DFT results

hybrid DFT (HSE06) predicts that In3Al2SbS6 (C2/m, no. 12) has a volume of 22.0 Å³ per atom.